Calculated properties

RhSn<sub>2</sub> intermetallic (Fm-3m, No. 225) by DFT-r2SCAN => calculated density 8.84 g/cm3, E<sub>coh</sub> per atom 4.39 eV/atom, total density of states (TDOS) at E<sub>F</sub> 0.38 per eV per atom [experiment: RhSn2 (CoGe2 type): density = 9.39 g/cm³ (low-temperature form)]
Bi<sub>2</sub>AlTe<sub>2</sub>BrCl<sub>4</sub> (C2/c, No. 15) by r²SCAN+D4 => calculated density 5.06 g/cm3, ΔE vs. competing phases 1 meV per atom
cesium radium uranium oxide Cs<sub>4</sub>RaU<sub>3</sub>O<sub>12</sub> (Im-3, No. 204) by DFT-r2SCAN => calculated density 7.32 g/cm3, ΔE vs. competing phases 48 meV per atom, E<sub>coh</sub> per atom 5.69 eV/atom
TlNb6S8 (P-6) by DFT-r2SCAN => calculated density 6.11 g/cm3, ΔE vs. competing phases -5 meV per atom, E<sub>coh</sub> per atom 5.53 eV/atom, total density of states (TDOS) at E<sub>F</sub> 0.20 per eV per atom